{"compound": "ITO glass (Sn:In = 57:43)", "method": "r2SCAN with HSE06's shift", "remark": "a learned potential made the glass", "refractive index (633 nm)": 2.088}
{"compound": "Zr19.8Al17.5O56.4N6.3 glass", "method": "r2SCAN", "remark": "a learned potential made the glass", "ε_s": 17.5}
{"compound": "Ta-W-Ti-O glass (cation ratio Ta:W:Ti = 72:20:8)", "method": "r2SCAN+rVV10", "remark": "a learned potential made the glass", "material density [g/cm³]": 6.880, "elastic modulus (E) [GPa]": 83.3, "average cation CN": 5.51, "bond length averaged over all bonds [Å]": 1.928, "formation energy per atom [eV atom⁻¹]": -2.86}
{"compound": "Al-Hf-Si-O glass (cation ratio Al:Hf:Si = 47:35:18)", "method": "r2SCAN+rVV10", "remark": "a learned potential made the glass", "material density [g/cm³]": 5.477, "elastic modulus (E) [GPa]": 121, "average cation CN": 5.06, "bond length averaged over all bonds [Å]": 1.912, "formation energy per atom [eV atom⁻¹]": -3.33}
{"compound": "Mg-doped SiO2 glass (18 cation % Mg)", "method": "r2SCAN", "remark": "a learned potential made the glass", "ε_s": 4.67}
{"compound": "germanium-selenium-sulfur glass (7 at.% Ge, 43 at.% Se and 50 at.% S)", "method": "r2SCAN", "remark": "a learned potential made the glass", "ε_s": 5.78}
{"compound": "Zn-Ga-Mg-In-O glass (cation ratio Zn:Ga:Mg:In = 51:19:17:13)", "method": "r2SCAN+rVV10", "remark": "a learned potential made the glass", "material density [g/cm³]": 5.300, "elastic modulus (E) [GPa]": 100, "average cation CN": 4.46, "bond length averaged over all bonds [Å]": 1.996, "formation energy per atom [eV atom⁻¹]": -1.88}
{"compound": "HZO glass (Hf:Zr = 53:47)", "method": "r2SCAN with HSE06's shift", "remark": "a learned potential made the glass", "theoretical optical gap E_opt from Tauc extrapolation [eV]": 5.16, "refractive index (633 nm)": 2.145}